DFT results

With DFT-r2SCAN, we obtain for (V_N + O) near the interface of GaN(11̄00) with overlying SiO₂ (distance from interface 1 into the GaN: 0.5 Å) (remark: one site in one model; a metastable level in HSE06; the same calculation in HSE06 missed its lab check) an ε(0/-1) − E_VBM, GaN of 2.16 eV.